GGA-PBEsol gives YbZnPb (space group P6₃mc) a formation energy of -0.4 eV per atom. PET-OMat-S (machine-learned potential) gives Mg₈Ga₂SnPb (space group I4/mmm) a formation energy of -0.1 eV per atom. rev-vdW-DF2 predicts that In₂Ga₂S₃Se (space group Cm) has a formation energy of -0.6 eV per atom. GGA-PBEsol predicts that Ag₅Zn₂Ga₄ (space group C2/m) has a formation energy of 0.0 eV per atom. LDA predicts that InPd₂SbBi (space group C2/m) (remark: doubtful: it includes the strain energy of another functional's geometry) has a formation energy of -0.3 eV per atom. MACE-MPA-0 (machine-learned potential) predicts that Tl₂PtCl₅Br (space group I4mm) has a formation energy of -0.9 eV per atom. GGA-PBEsol predicts that W₆PtAl (space group Pm3̄) has a formation energy of -0.1 eV per atom. r²SCAN gives CaY₂Zn₂ (space group P4/mbm) a formation energy of -0.2 eV per atom. HSE gives TaO₂ (space group P2₁/c) (remark: doubtful: it includes the strain energy of another functional's geometry) a formation energy of -2.7 eV per atom. rev-vdW-DF2 gives SnGe₃P₄ (space group C2/m) a formation energy of 0.0 eV per atom. rMS-RPBEl predicts that Cu₂InSn (space group Pmmn) (remark: doubtful: it includes the strain energy of another functional's geometry) has a formation energy of 0.0 eV per atom. LDA predicts that Nb5Cr (space group Cmmm) (remark: doubtful: it includes the strain energy of another functional's geometry) has a formation energy of 0.1 eV per atom. GGA-PBEsol predicts that Y₂Cr₂CoAl (space group C2/m) has a formation energy of 0.0 eV per atom. HSE predicts that Na₃LiPo₄Se₄S₄ (space group C222) (remark: doubtful: it includes the strain energy of another functional's geometry) has a formation energy of -0.5 eV per atom. vdW-DF-cx gives L21 ScPd₂Al (remark: doubtful: it includes the strain energy of another functional's geometry) a formation energy of -1.0 eV per atom. PET-MAD-S 1.6 (machine-learned potential) predicts that Mg₂TaN₃ (space group C2/m) has a formation energy of -1.4 eV per atom. HSE gives MgHfNiZn (space group F-43m) (remark: doubtful: it includes the strain energy of another functional's geometry) a formation energy of -0.2 eV per atom. r²SCAN gives Sn2Si3Ge (space group P21) (remark: doubtful: it includes the strain energy of another functional's geometry) a formation energy of 0.3 eV per atom. SevenNet-l3i5 (machine-learned potential) gives MgCdCu3Ga (space group P63mc) a formation energy of -0.2 eV per atom. r²SCAN gives Hf2W2C3Si (space group P63/mmc) a formation energy of -0.4 eV per atom. LDA predicts that Ti₃Ir₂NiGa₃ (space group P6̄2m) has a formation energy of -0.8 eV per atom. PET-MAD-S 1.6+D3(BJ) (machine-learned potential) predicts that Zr5SSe9 (space group Cm) has a formation energy of -1.6 eV per atom. r²SCAN predicts that Sr2Ca2Sn3PbTe8 (space group C2/m) has a formation energy of -1.1 eV per atom. r2SCAN+D3(BJ) gives Cd₂Zn₃S₃Se₂ (space group R3m) (remark: doubtful: it includes the strain energy of another functional's geometry) a formation energy of -0.8 eV per atom.